## wet-etch step in which aqueous NH2O⁻ breaks the Si-Ge bond of the SiGe cluster model SiH3-GeH3, associative pathway, 3 additional explicit waters, etchant concentration 1 mol/L
B3LYP-D4/C-PCM results
remark: this method missed its lab check; ωB97M-V's barriers for Ge and SiGe are far above those from measured etch rates
free energy rise between the two structures that determine the ωB97M-V barrier (25 °C): 55.4 kJ mol⁻¹

## the aqueous cleavage of the Si-O bond of Si(OSiH3)F2-OSiH3 (a cluster model of SiO2) by water, 1 further explicit water, in pure water, associative path
B3LYP-D4/C-PCM results
remark: this method missed its lab check
free energy rise between the two structures that determine the ωB97M-V barrier (25 °C): 77.7 kJ mol⁻¹

## the aqueous cleavage of the Si-O bond of Si(OSiH3)(OH)2-OSiH3 (a cluster model of SiO2) by acid hydrolysis with H3O⁺, 6 further explicit waters, etchant at 1 mol/L, associative path
B3LYP-D4/C-PCM results
remark: this method missed its lab check; probably too high, as the hydronium must stay beside the bond
free energy rise between the two structures that determine the ωB97M-V barrier (25 °C): 88.3 kJ mol⁻¹

## the aqueous cleavage of the B-O bond of BF2-OSi(OH)3 (a cluster model of borosilicate glass) by F⁻ with NH4⁺, 3 further explicit waters, etchant at 1 mol/L, its parts already together, associative path
B3LYP-D4/C-PCM results
remark: this method missed its lab check
free energy rise between the two structures that determine the ωB97M-V barrier (25 °C): 99.3 kJ mol⁻¹

## splitting of the silicon–hydrogen bond of Si(SiH3)3–H (a cluster mimicking silicon) by the F⁻ anion in water, no extra explicit H2O, [etchant] = 1 M, associative mechanism
B3LYP-D4/C-PCM results
remark: this method missed its lab check; rough, as its top isn't a saddle; with so few waters the barrier may be far off
free energy rise between the two structures that determine the ωB97M-V barrier (25 °C): 99.7 kJ mol⁻¹

## gallium silicate model compound SiF3-OGa(OH)2(H2O) undergoing Si–O cleavage by HF2⁻ in aqueous medium, associative pathway, 3 additional explicit waters, etchant concentration 1 mol/L
B3LYP-D4/C-PCM results
remark: this method missed its lab check; the metal has fewer neighbors than in many solids, so may react far more easily than its film; the metal may hold too few waters; forms with a further bridge, which can be much lower, were left out
free energy rise between the two structures that determine the ωB97M-V barrier (25 °C): 50.7 kJ mol⁻¹

## Al–N bond cleavage in AlF2(H2O)-NHAl(OH)2(H2O) (a cluster model of AlN) by HCl in aqueous solution, microsolvated by 3 additional H2O, c(preassociated etchant) = 1 mol/L, entering ligand first adds to the metal center
B3LYP-D4/C-PCM results
remark: this method missed its lab check; the metal has fewer neighbors than in many solids, so may react far more easily than its film; the metal may hold too few waters; ωB97M-V's barriers on metals are below measured ones; forms with a further bridge, which can be much lower, were left out
free energy rise between the two structures that determine the ωB97M-V barrier (25 °C): 56.8 kJ mol⁻¹

## aqueous wet-etch step in which water breaks the Si-Cl bond of the post-halogen-etch silicon model cluster Si(SiH3)3-Cl, microsolvated by 4 additional waters, in pure water, associative channel
B3LYP-D4/C-PCM results
remark: this method missed its lab check
free energy rise between the two structures that determine the ωB97M-V barrier (25 °C): 40.6 kJ mol⁻¹